ωB97M-V/C-PCM//B3LYP-D4 gives the aqueous reaction H3PO4 + InCl2(SbH2)(H2O) → P(O)(OH)2(OInCl2(H2O)) + SbH3 (undissociated molecules at 1 mol/L in pure water, no explicit solvent) (remark: checked against only a few measurements) a reaction Gibbs energy ΔrG at 25 °C of 25.0 kJ/mol.

PBE0-D3(BJ)/SMD//B3LYP-D4 gives the reaction in water with H2O2 and Ti(OH)3(OSi(OH)3) as reactants and Ti(OH)3(OOH) and Si(OH)4 as products (undissociated species, c = 1 mol/L, pure H2O as implicit solvent only) (remark: checked against only a few measurements) a reaction Gibbs energy ΔrG at 25 °C of 5.3 kJ/mol.

PBE0-D3(BJ)/SMD//B3LYP-D4 predicts that the reaction of H2O2 with SiH3(GeH3) in water to give H2O and GeH2(OH)(SiH3) (undissociated species, c = 1 mol/L, pure H2O as implicit solvent only) (remark: checked against only a few measurements) has a reaction Gibbs energy ΔrG at 25 °C of -346.1 kJ/mol.

ωB97M-V/C-PCM//B3LYP-D4 gives the reaction of Si(OH)(CH3)3 with H2O in water to give CH4 and Si(OH)2(CH3)2 (undissociated species, c = 1 mol/L, pure H2O as implicit solvent only) (remark: checked against only a few measurements) a reaction Gibbs energy ΔrG at 25 °C of -112.9 kJ/mol.

PBE0-D3(BJ)/SMD//B3LYP-D4 predicts that the reaction of CH3C(O)OOH with SiH2F2 in water to give CH3COOH and SiHF2(OH) (undissociated species, c = 1 mol/L, pure H2O as implicit solvent only) (remark: checked against only a few measurements) has a reaction Gibbs energy ΔrG at 25 °C of -449.0 kJ/mol.

r2SCAN-D4/SMD//B3LYP-D4 predicts that the reaction of H2O2 with GeCl(OH)3 in water to give HCl and Ge(OH)3(OOH) (undissociated species, c = 1 mol/L, pure H2O as implicit solvent only) (remark: checked against only a few measurements) has a reaction Gibbs energy ΔrG at 25 °C of 45.9 kJ/mol.

PBE0-D3(BJ)/SMD//B3LYP-D4 gives the aqueous reaction H3PO4 + [BF2(OH)(OSiH3)]⁻ → [P(O)(OH)2(OBF2(OH))]⁻ + SiH3(OH) (undissociated species, c = 1 mol/L, pure H2O as implicit solvent only) (remark: checked against only a few measurements) a reaction Gibbs energy ΔrG at 25 °C of -24.5 kJ/mol.